crystal, space group, method, magnetic moment per atom [μB/atom]
MnSr3Sb2O9, P63/mmc, PBE+U, 0.3